amorphous multicomponent oxide with In, Ga and Zn cations in a mole ratio of 1:3:6, O atom (bonded to 1 Ga and 3 Zn; 3.49 Å from the defect) at interstitial H (charge -1; as a hydroxyl; nearest metals Ga at 2.5 Å, Zn at 2.5 Å, In at 3.0 Å, In at 3.0 Å and Ga at 3.0 Å) / HSE06 on r2SCAN geometries (remark: such values missed their lab check; a learned potential made the glass; it may ionize in a larger cell; metals trap two of the electrons, and in HSE06 such forms are almost never as stable as charge +1) / ¹⁷O quadrupole coupling C_Q (eQV_zz/h) -2.69 MHz
unsupported 5-cation-layer (111) slab cleaved from ferroelectric o-Hf0.5Zr0.5O2 (Pca21), polar axis along c, alternating Hf and Zr planes, 2 OH⁻ adsorbed on the positive surface and 2 H⁺ on the negative surface per 45 Å² cell / r2SCAN+rVV10 (remark: not checked against measurements) / expansion (+) or contraction (−) of the 4–5 cation layer spacing relative to bulk (numbering starts at the face the polarization points toward) -0.7 %
amorphous gallium-zinc oxide (1:5 Ga:Zn), Zn atom (bonded to 5 O; 3.42 Å from the defect) at interstitial H (charge +1; as a hydroxyl; nearest metals Zn at 2.5 Å, Zn at 2.5 Å, Zn at 2.6 Å, Zn at 2.8 Å and Zn at 2.9 Å) / DFT-r2SCAN (remark: not checked against measurements; a learned potential made the glass; includes a lasting rearrangement of the glass; without the cell's charged background, about 0.2 eV higher per unit of positive charge; with the core hole its sign may differ) / Zn 1s binding energy shift without final-state effects, relative to the Zn average in the defect-free film 0.25 eV / initial-state zinc 1s core-electron binding energy minus that of the same atom without the defect 0.20 eV
TiSi2 in Cmcm, Ga migration by the interstitial mechanism, axes a < c < b / DFT-r2SCAN (remark: not checked against measurements) / Em along [100] 1.13 eV / barrier to migration parallel to the (010) plane 1.18 eV / barrier to long-range 3D migration 2.24 eV / solution energy at the highest saddle point, relative to bulk Ga 5.41 eV / E_int − E_min, with E_int for the true interstitial and E_min for the lowest-energy form, on a host site 0.42 eV / activation energy for migration as a true interstitial, with no stop on a host atom's site 2.03 eV
the aqueous cleavage of the Ge-Ge bond of Ge(OGeH3)3-GeH3 (a cluster model of germanium under its native oxide) by HF, 3 further explicit waters, etchant at 1 mol/L, associative path / ωB97M-V/SMD//B3LYP-D4 (remark: this method missed its lab check; ωB97M-V's barriers for Ge and SiGe are far above those from measured etch rates) / activation free energy at 25 °C (largest rise from the reactants or any earlier minimum) 156.8 kJ/mol / log10 of the Eyring rate constant per bond (s⁻¹) at 25 °C and 1 M etchant -14.7 / log_10 of the per-bond second-order Eyring rate constant (M⁻¹ s⁻¹) at 25 °C in the dilute limit -14.7
Pca2₁ HfO2 with 6.25% Ce on the cation sites, Hf30Ce2O64 SQS (one configuration), (001) film strained biaxially by +1%, collective polarization reversal, o-t-o path / DFT-r2SCAN (remark: not checked against measurements; the tetragonal structure is distorted) / energy of the switched state relative to the initial state, with the dopant sites unchanged 3.2 meV per formula unit / Ps along c (ΔP/2) 45.9 μC/cm2
m-ZrO2, Ir(Zr), charge -3, atom: Ir with 4 O at 2.00 to 2.08 Å and 2 Zr at 2.68 to 2.78 Å, part of the defect / PBEsol ΔSCF on r2SCAN geometries (remark: such values missed their lab check, which had only other elements; the frozen core may make Ir's shifts too large) / Ir 4f XPS chemical shift vs. Ir on the Zr site (q = -1) -1.76 eV
(0001) surface of β-Si3N4 terminated by NH2 (6.0 nm⁻²) and NH (6.0 nm⁻²), etch step (*N)Si(OH)3 + H2O(g) → *NH + Si(OH)4(g) (H2O breaking the last Si-N back bond, with a neighbouring group of the surface as the proton's relay; once the site has reacted with 2 H2O), 1.50 nm² surface cell / transition-state theory on r2SCAN+rVV10 (remark: this method missed its lab check on barriers; a lower path may exist) / log10 of the reaction rate per free site in s⁻¹ from the gas phase at 1 Torr and 25 °C -14.6 / log10 of the reaction rate per free site in s⁻¹ from the gas phase at 1 Torr and 250 °C -6.2 / log10 of the reaction rate per free site in s⁻¹ from the gas phase at 1 Torr and 600 °C -1.6 / log10 of the rate constant in s⁻¹ for passage from the adsorbed state through the TS at 25 °C -14.0 / log10 of the rate constant in s⁻¹ for passage from the adsorbed state through the TS at 250 °C -1.3 / log10 of the rate constant in s⁻¹ for passage from the adsorbed state through the TS at 600 °C 5.6
a bilayer of GaSe-type GaInSe2 (Se-In-Ga-Se from the bottom) on SnSe2 in AbC BccB stacking, sites lettered from the bottom, anions in capitals, strained to a common lattice / optB86b-vdW (remark: not checked against measurements) / VBM relative to the vacuum level above -5.787 eV / energy of the conduction band bottom with the top-side vacuum level set to zero -5.177 eV
amorphous In-Ga oxide (In:Ga = 1:1), Ga atom (with a share of the trapped electrons; neighbours O at 1.89, 1.92 and 1.94 Å; nearest metal In at 2.60 Å; 1.66 Å from the defect) at an O vacancy with one H 2.1 Å away (charge -1; as H on metal; the missing O was bonded to 3 Ga; the metals nearest to the vacant site are Ga at 1.7 Å, In at 1.7 Å, Ga at 2.7 Å, Ga at 3.3 Å and Ga at 3.4 Å) / LAK ΔSCF on r2SCAN geometries (remark: not checked against measurements; a learned potential made the glass; metals trap two of the electrons, and in HSE06 such forms are almost never as stable as charge +1; includes a lasting rearrangement of the glass; without the cell's charged background, about 0.2 eV higher per unit of positive charge) / EB(Ga 2p) − ⟨EB(Ga 2p, defect-free film)⟩ -0.11 eV
monoclinic HfO2(010) slab contacted on both sides by TiN(001), with a surplus of 7.5 O atoms nm⁻², N atom (bonded to 1 N at 1.40 Å and 3 Ti at 2.00 to 2.08 Å; bonded to the added N; in the electrode's outer plane) at interstitial N (in the electrode's outer plane) in a stack / PBEsol ΔSCF on r2SCAN geometries (remark: atoms' shifts narrowly missed their lab check; one small model of the interface; includes a wider rearrangement of the stack) / N 1s BE (vs. EF, calibrated to one measured line) 397.57 eV / ΔEB(N 1s) relative to the electrode-interior average without the defect 0.28 eV / initial-state part of ΔEB(N 1s) w.r.t. the mean EB of interior electrode sites with the defect absent -0.06 eV / final-state contribution to the N 1s core-level shift relative to the mean line inside the electrode without the defect 0.34 eV
orthorhombic TiSi in No. 62, Sn(Ti) / PBEsol on r2SCAN geometries (remark: not checked against measurements) / Sn impurity formation energy, referenced to bulk Sn and bulk Ti 4.61 eV
diamond cubic Si in No. 227, (Te(Si) + C(Si)) complex, spin state with total moment 1 μB for defect charge +1 and 0 μB for defect charge 0 / DFT-HSE06 (remark: such values missed their lab check) / Franck–Condon energy EFC in final charge state +1, from the ground-state geometry of initial charge state 0 0.12 eV / dimensionless Huang–Rhys coupling constant S for the defect relaxing in charge state +1 from its charge 0 geometry 3.4 / effective vibrational quantum ħΩ at charge +1 along the generalized coordinate Q between charge states +1 and 0 34 meV / Franck–Condon energy EFC in final charge state 0, from the ground-state geometry of initial charge state +1 0.12 eV / dimensionless Huang–Rhys coupling constant S for the defect relaxing in charge state 0 from its charge +1 geometry 3.3 / effective vibrational quantum ħΩ at charge 0 along the generalized coordinate Q between charge states +1 and 0 36 meV
bare a-Al2O3 surface, surface Al atom (bonded to 5 O; 3.0 Å below the adsorbate-free surface's top heavy atom) beside reacted ZnEt2 (split into C2H5Zn (on O) and C2H5 (on Al)), at a coverage of 0.90/nm² / r2SCAN ΔSCF on r2SCAN+rVV10 geometries (remark: its lab check passed, but had no case like this; one small patch, and a learned potential made the glass; other products may be lower) / Al 2p3/2 BE shift from the substrate signal 0.01 eV / Al 2p3/2 BE shift from the substrate line (initial-state part only) 0.01 eV / relaxation contribution to the Al 2p3/2 chemical shift with respect to the substrate peak 0.00 eV
hexagonal Ti in No. 194, S–vacancy complex, sulfur with 10 Ti in its first coordination shell / r2SCAN+rVV10 on rescaled r2SCAN geometries (remark: not checked against measurements) / interstitial S–vacancy binding energy without zero-point correction (positive = attractive) 1.60 eV / S–vacancy binding energy (relative to interstitial S, positive for attraction, with r2SCAN ZPE correction) 1.63 eV
amorphous multicomponent oxide with In, Ga and Zn cations in a mole ratio of 1:2:1, O atom (neighbours Ga at 1.82 Å (which has 4 O), Zn at 1.95 Å (3 O), Ga at 2.07 Å (6 O); 2.59 Å from the defect) at interstitial H (charge -1; as H on metal; nearest metals Ga at 1.6 Å, Zn at 2.2 Å, Zn at 2.6 Å, Ga at 3.1 Å and Ga at 3.2 Å) / DFT-r2SCAN (remark: not checked against measurements; a learned potential made the glass; usually not the lowest form at this charge; includes a lasting rearrangement of the glass; without the cell's charged background, about 0.2 eV higher per unit of positive charge; with the core hole its sign may differ) / O 1s binding energy shift without final-state effects, relative to the O average in the defect-free film -0.42 eV / initial-state oxygen 1s core-electron binding energy minus that of the same atom without the defect -1.23 eV
bare Pd(111), ordered monolayer of the carboxylic acid C5H10O2 (R-COOH → RCOO* + ½ H2, R = butyl), 4.36 molecules per nm², 2 per cell / BEEF-vdW on rev-vdW-DF2 geometries (remark: this kind of calculation missed its lab check; r2SCAN+rVV10's magnetism here may be an artefact; such changes were mostly too negative) / ΔWF upon coating -1.04 eV
initially clean Mo(100) with 7.6 N atoms added per nm², recoil ejection of N from the surface, momentum imparted along the outward normal to N lying 0.03 Å below the uppermost atom and held to the surface by 4 N-Mo bonds, 0.79 nm² surface cell at 0 K / r2SCAN+rVV10 on r2SCAN geometries (remark: the same calculation in r2SCAN missed its lab check on differences between elements' cohesive energies) / unrelaxed removal energy of neutral N (all atoms fixed) 7.21 eV
H2O2* → 2 OH* on Cl-precovered Ir(111) (7.8 Cl/nm²), surface cell area 1.03 nm² / RPBE//rev-vdW-DF2 (remark: the saddle has no imaginary mode on a rigid slab; the layer rearranges into a higher form than its reference, and a lower one may exist; the search may have missed a lower arrangement of the layer; any barrier to entering the layer is left out; the saddle is mainly another motion than the bond's breaking) / transition-state energy referenced to the vapor-phase reactant 0.50 eV
bare (100) facet of MgO, ligand transfer O* + SiF4 → O-SiF3* + F*, which hands F to a top Mg atom (originally bonded to 5 O), 1.41 nm² surface cell / r2SCAN+rVV10 (remark: includes a rearrangement of the surface) / ZPVE correction to ΔE_rxn (product relative to separated reactants) 0.03 eV
Ga2O3 with an amorphous structure, Ga atom (bonded to 5 O at 1.86 to 2.10 Å), no defects, quench #6 / DFT-r2SCAN (remark: such values missed their lab check; a learned potential made the glass) / nuclear quadrupole coupling constant C_Q of ⁷¹Ga -17.3 MHz / EFG asymmetry parameter η 0.77
gaseous CCl2, name: dichloromethylene / binary-encounter-Bethe (BEB) theory on G0W0 levels//ωB97X-D3(BJ) (remark: not checked against measurements) / kiz (Maxwellian, Te = 2 eV) 1.7e-16 m³/s / kiz (Maxwellian, Te = 3 eV) 1.5e-15 m³/s / kiz (Maxwellian, Te = 5 eV) 1.1e-14 m³/s / kiz (Maxwellian, Te = 10 eV) 5.8e-14 m³/s
OH-terminated amorphous InGaZnO4 (6.9 OH nm⁻²), band of the Zn-O stretch of O bonded to two Ga and two Zn (mixed with the Zn-C stretch of CH2 bonded to C and Zn; one mode per cell) at the reacting site before the step O-H* + O-ZnEt* → (O)2Zn* + C2H6 (earlier: ZnEt2 binds at O-H and loses Et as C2H6), cell area 1.2 nm² / DFT-PBEsol (remark: one small patch, and a learned potential made the glass) / mean bond distance of the stretching bonds 1.922 angstrom
SiO2(101) (α-cristobalite, 4.9 single silanols/nm²), reaction O-AsCl2* + H2O → O-AsCl(OH)* + HCl (co-reactant's ligand exchange; following O-H* + AsCl3 → O-AsCl2* + HCl; the grafted As is bonded to one O of the surface), 1.63 nm² supercell / transition-state theory on HSE06-D3(BJ)//r2SCAN+rVV10 (remark: r2SCAN+rVV10 missed its lab check on barriers; a higher saddle may lie on the way; the products lie above the transition state) / log10 of the reaction rate per free site (s⁻¹) from the gas phase at 1 Torr and 100 °C -1.8 / log10 of the reaction rate per free site (s⁻¹) from the gas phase at 1 Torr and 200 °C -1.1 / log10 of the reaction rate per free site (s⁻¹) from the gas phase at 1 Torr and 300 °C -0.6 / log10 of the reaction rate per free site (s⁻¹) from the gas phase at 1 Torr and 400 °C -0.2 / lg(k/s⁻¹) for passage over the barrier from the adsorbed state at 100 °C -0.6 / lg(k/s⁻¹) for passage over the barrier from the adsorbed state at 200 °C 2.1
zinc-blende GaAs in F-43m, As on Ga's site next to Be on Ga's site, charge -1 / DFT-r2SCAN (remark: such values missed their lab check, which had only other elements; one k-point can split like atoms by about 0.3 eV) / initial-state Ga 2p core-level binding-energy shift relative to the perfect crystal, averaged over 2 atoms 3.5 Å from the defect center -0.27 eV / initial-state Ga 2p core-level binding-energy shift relative to the perfect crystal, averaged over 2 atoms 4.4 Å from the defect center -0.22 eV / initial-state Ga 2p core-level binding-energy shift relative to the perfect crystal, averaged over 2 atoms 5.2 Å from the defect center -0.24 eV / initial-state shift in Ga 2p core-electron binding energy (ΔCEBE) from its perfect-crystal value, for a single atom 5.9 Å from the defect center -0.24 eV
amorphous indium-zinc oxide (1:2 In:Zn), In atom (bonded to 4 O and 1 H; to 5 O without the defect; 2.03 Å from the defect) at an O vacancy holding two H (charge +2; as one H on metal and a hydroxyl; the missing O was bonded to 2 In and 1 Zn; nearest metals Zn at 1.9 Å, In at 2.0 Å, In at 2.0 Å, In at 3.2 Å and Zn at 3.9 Å) / LAK on r2SCAN geometries (remark: such values missed their lab check, which had only other elements; a learned potential made the glass) / quadrupole coupling constant C_Q of ¹¹⁵In -158 MHz
the aqueous cleavage of the Si-N bond of SiCl(OH)2-NHSiH3 (a cluster model of nitride with leftover Cl) by HF2⁻ with NH4⁺, 3 further explicit waters, etchant at 1 mol/L, its parts already together, associative path / PBE0-D3(BJ)/SMD//B3LYP-D4 (remark: this method missed its lab check; ωB97M-V's Si-N barriers are far below those from measured etch rates) / activation free energy at 25 °C (largest rise from the reactants or any earlier minimum) 44.0 kJ/mol / log10 of the reaction rate per bond in 1/s from the Eyring equation at 25 °C with the preassociated etchant complex at 1 M 5.1
cubic InP in No. 216, (V(P) + C(P)) complex, charge +1, spin 1/2, about Cs symmetry, nucleus: In with 4 P at 2.55 to 2.60 Å, 8.4 Å from the atom with the most spin, mean of 2 alike / DD-PBE0 on HSE06 geometries (remark: this charge is never the stable one) / Voronoi atomic spin population ρ 0.005 electrons
gas-phase silylation reaction Pt(acac)2 + SiHCl3 ⟶ Pt(SiCl3)(acac) + H(acac), Hacac: acetylacetone (enol), acac: acetylacetonate / transition-state theory with Eckart tunneling on r2SCAN-D4//ωB97X-D3(BJ) (remark: not checked against measurements) / log₁₀[k∞(100 °C)/(cm³ molec⁻¹ s⁻¹)] -27.7 / log₁₀[k∞(200 °C)/(cm³ molec⁻¹ s⁻¹)] -25.0 / log₁₀[k∞(300 °C)/(cm³ molec⁻¹ s⁻¹)] -23.2 / log₁₀[k∞(400 °C)/(cm³ molec⁻¹ s⁻¹)] -21.9
the aqueous cleavage of the Si-N bond of Si(NH2)2(OH)-NHSiH3 (a cluster model of silicon nitride) by OH⁻, 6 further explicit waters, etchant at 1 mol/L, associative path / ωB97M-V/SMD//B3LYP-D4 (remark: this method missed its lab check) / Gibbs free energy of the fourth transition state (H transfer) relative to the separated reactants at 25 °C 29.8 kJ/mol / free energy of the adduct INT4 relative to the isolated reactants at 25 °C 20.6 kJ/mol / fifth transition-state Gibbs energy relative to separated reactants, Si–N bond breaking and H transfer at 25 °C 21.3 kJ/mol / free energy of the product complex with respect to the isolated reactants at 25 °C -32.0 kJ/mol
BH3 on the (0001) face of ruthenium precovered by N,N′-dimethylacetamidinate at 3.1 per nm², 1.59 nm² cell, Me-amd: N,N'-dimethylacetamidinate / rev-vdW-DF2 / shortest interfacial B–Ru bond, adsorbate B to surface Ru 2.21 angstrom / shortest interfacial H–Ru bond, adsorbate H to surface Ru 1.72 angstrom / longest boron-hydrogen bond length in the adsorbate 1.37 angstrom
V_Si(H)_2 complex in the near-interface region of Si3N4 on Si(001), z = 1.2 Å into Si, with z = 0 at interface 1 / DFT-r2SCAN (remark: one site in one model; shallow levels aren't counted; includes a wider rearrangement of the stack) / Fermi-level-independent charge state within the band gap of Si 0.00 e